First-principles data

Crystal	Symmetry	Case	Method	Result
HfTi3Si4	Pm	-	LDA	volume per atom 14.8 Å³ per atom
TiAl3O6	R3	-	SevenNet-l3i5 (machine-learned potential)	B_0 223 GPa
Cd4MnSe5	R3m	P = 1 GPa	PBEsol	net magnetization 0.50 μB/atom
SnSiO4	C2	biaxial ε_∥ = -1%, (001) plane	PBE	lattice parameter a 5.266 Å; lattice parameter b 9.335 Å; lattice constant c 9.034 Å; theoretical density 3.153 g/cm³; avg. NN distance r_NN 1.708 Å; shortest Si nearest-neighbour distance 1.622 Å